1. SrCoMoN3 (space group P21): r²SCAN+rVV10 computed min. direct gap 0.37 eV
2. MnAs2O4 (space group P42/mbc, #135): HSEsol computed min. direct gap 3.21 eV, theoretical density 4.33 g/cc, energy relative to competing phases 25 meV per atom
3. Ba2SiP4 (space group I-42d, #122): DFT-HSE06 computed min. direct gap 1.94 eV
4. HoCrO4 (space group I41/a): r²SCAN+U (remark: 4f levels left out) computed min. direct gap 0.88 eV
5. SrBr2F8 (space group I-4, #82): DFT-HSE06 computed min. direct gap 5.14 eV
6. RbAuBr3 (space group C2/m, #12): DFT-HSE06 computed min. direct gap 0.85 eV
7. BeO6 (space group I-42d, #122): DFT-HSE06 computed min. direct gap 3.50 eV
8. CrGeO3(OH) (space group P21): DFT-r2SCAN computed min. direct gap 2.96 eV
9. half-Heusler YAuSn: DFT-HSE06 computed min. direct gap 1.45 eV
10. Cs2Fe2VO5(PO4) (space group C2/m): r²SCAN+U computed min. direct gap 2.13 eV
11. Mn4VO5 (space group I4/m, #87): r²SCAN+U computed min. direct gap 1.36 eV
12. Sn2MoO4 (space group P1): r²SCAN+rVV10 computed min. direct gap 1.06 eV